DFT results

Sc3GaN4 (Cmmm); DFT (PBEsol); cell volume per atom 11 Å³/atom